First-principles data

1. Co2Ni5Ga4Sb4 [R-3m]: r²SCAN+rVV10 volumetric mass density 8.71 g/cm³, cohesive energy (E_coh) 4.11 eV/atom, N(E_F) 0.404 per eV per atom
2. LaMgPd [P-62m]: r2SCAN volumetric mass density 6.21 g/cm³, energy above the lowest-energy combination of other phases -9 meV per atom, cohesive energy (E_coh) 3.91 eV/atom, N(E_F) 0.72 per eV per atom
3. Cu2Al2TeS3 [C2]: r2SCAN volumetric mass density 4.14 g/cm³, energy above the lowest-energy combination of other phases 46 meV per atom, cohesive energy (E_coh) 4.05 eV/atom
4. PrSi2 [I41/amd]: r2SCAN volumetric mass density 5.15 g/cm³, energy above the lowest-energy combination of other phases 10 meV per atom, N(E_F) 0.46 per eV per atom; vs experiment: density = 5.46 g/cm³ (tetragonal, 298 K)
5. Li4RhH4F [I4/m]: r2SCAN volumetric mass density 2.49 g/cm³, cohesive energy (E_coh) 3.04 eV/atom
6. CaCu3O4 [Pm-3n]: r²SCAN+U+rVV10 volumetric mass density 5.76 g/cm³, energy above the lowest-energy combination of other phases -15 meV per atom
7. Ta4C3N [Pm-3m]: HSEsol volumetric mass density 14.99 g/cm³, energy above the lowest-energy combination of other phases 80 meV per atom
8. SrTh13RuS13 [P4/mmm]: r2SCAN volumetric mass density 9.06 g/cm³, energy above the lowest-energy combination of other phases 24 meV per atom, cohesive energy (E_coh) 6.36 eV/atom, N(E_F) 0.64 per eV per atom